DFT results

Q: What does HSE06 give for Ag16MnGe7O24 in P1?
A: The formation energy is -0.85 eV/atom.

Task: estimate the r2SCAN+U result for tetragonal CsBa<sub>2</sub>Cr<sub>2</sub>F<sub>11</sub> in I4/mmm.
Answer: largest atomic moment 2.39 μB, magnetisation 0.00 T and lead of parallel spins over the best other order -10 meV per magnetic atom

Task: estimate the r2SCAN result for the AlB2-type CaGa<sub>2</sub> (0001) surface in P6/mmm.
Answer: surface energy 1.03 J/m2

Q: What does r2SCAN give for CrNi6Ga in P4/mmm?
A: The shear modulus is 91 GPa and the Young's modulus is 237 GPa.